- K2TeSOF4 [Cm], in the unit cell of Rb2TeSOF4: r2SCAN calculated direct gap Eg,dir 2.512 eV
- NiPtS4 [P2/m]: r²SCAN+D3(BJ) DOS near EF (about ±0.2 eV) 0.254 states/eV per atom
- TiBaAs2O8 [P-3m1]: PBEsol Debye temperature derived from elastic moduli 401.3 K
- Ag2Ba [P6/mmm]: mBEEF DOS near EF (about ±0.2 eV) 0.379 states/eV per atom, average Fermi velocity 6.336 10⁵ m/s